clean TiN(100), reaction Mo(CO)6 → Mo(CO)5* + CO* at a full inhibitor layer of 3-hexyne (bound by hexyne → C6H9* + ½ H2; 2.8 per nm²), 1.78 nm² slab cell, gas phase at 10 Pa by transition-state theory on r2SCAN+rVV10 (remark: not checked against measurements; from a constrained structure, not a true saddle; its electronic state is in doubt; the product can fall back, so it assumes a further step that takes 1 s; with estimated vibrations) → log10 of the net turnover frequency in s⁻¹ at 150 °C, neglecting competing reactions -17.2, log10 of the net turnover frequency in s⁻¹ at 250 °C, neglecting competing reactions -16.9, log10 of the net turnover frequency in s⁻¹ at 350 °C, neglecting competing reactions -16.7
bare Ru(0001), reaction Ru(tmm)(CO)3 → Ru(tmm)(CO)3* (between the inhibitors; Ru(tmm)(CO)3 = tricarbonyl(trimethylenemethane)ruthenium) at a full inhibitor layer of acetone (bound by acetone → C3H5O* + ½ H2; 4.4 per nm²), less one molecule per cell,, 1.57 nm² cell, gas at 10 Pa by transition-state theory on rev-vdW-DF2//r2SCAN+rVV10 (remark: not checked against measurements; a lower path may exist; from a constrained structure, not a true saddle; the inhibitors move aside, over an unknown barrier; the top may be a constrained point on the way into the layer; with estimated vibrations) → log10 of the net turnover frequency in s⁻¹ at 150 °C, neglecting competing reactions -3.6, log10 of the net turnover frequency in s⁻¹ at 250 °C, neglecting competing reactions -3.1, log10 of the net turnover frequency in s⁻¹ at 350 °C, neglecting competing reactions -2.7
wurtzite-type CoO(0001) surface with a bridging OH coverage of 5.7 nm⁻² (model of the native oxide of Co), reaction HfCp2Me2 → Hf(C5H5)2Me* + Me* (HfCp2Me2 = bis(cyclopentadienyl)dimethylhafnium), 1.40 nm² slab cell, gas phase at 10 Pa by transition-state theory on HSE06-D3(BJ)//r2SCAN+rVV10 (remark: r2SCAN+rVV10 missed its lab check on sticking probabilities; a lower path may exist; the product can fall back, so it assumes a further step that takes 1 s) → log10 of the net turnover frequency in s⁻¹ at 150 °C, neglecting competing reactions 0.6, log10 of the net turnover frequency in s⁻¹ at 250 °C, neglecting competing reactions -0.3, log10 of the net turnover frequency in s⁻¹ at 350 °C, neglecting competing reactions -2.2, log10 of the net turnover frequency in s⁻¹ at 450 °C, neglecting competing reactions -3.9
amorphous SiO2 film surface with an areal OH density of 4.1/nm², reaction O-H* + Ni(dmap)2 → O-Ni(dmap)* + Hdmap (Ni(dmap)2 = bis(1-dimethylamino-2-propoxo)nickel), 1.45 nm² slab cell, gas phase at 10 Pa by transition-state theory on rev-vdW-DF2//r2SCAN+rVV10 (remark: this method missed its lab check on sticking probabilities; a spin crossing wasn't calculated; a structure isn't fully relaxed; an unconfirmed saddle; its electronic state is in doubt; one patch of a glass that a learned potential made; the path was followed in a higher electronic state; the slab has a lower form; with estimated vibrations) → log10 of the net turnover frequency in s⁻¹ at 150 °C, neglecting competing reactions -1.5, log10 of the net turnover frequency in s⁻¹ at 250 °C, neglecting competing reactions 2.6, log10 of the net turnover frequency in s⁻¹ at 350 °C, neglecting competing reactions 3.9, log10 of the net turnover frequency in s⁻¹ at 450 °C, neglecting competing reactions 3.2